Calculated properties

[r2SCAN+rVV10] Ti2SnS6 (P-3m1, #164): density = 3.643 g cm⁻³, ⟨d_NN⟩ = 2.472 Å, cell length a = 3.506 Å, lattice constant c = 17.42 Å, average nearest-neighbor distance at the 6-coordinate Ti site = 2.443 Å
[MACE-MPA-0 (machine-learned potential)] EuIn2 (Imma), on the lattice of EuCd2 (remark: doubtful: it relaxed to a cell whose proportions differ from the given one's by over 8%): modulus of rigidity (Hill average) = 23.07 GPa, polycrystalline Young's modulus (Hill) = 58.14 GPa, Hill-averaged Poisson ratio = 0.260, polycrystalline longitudinal elastic wave velocity v_l = 3.085 km s⁻¹, speed of sound (shear waves, polycrystal) = 1.757 km s⁻¹, elastic-constant Debye temperature T_D = 190.9 K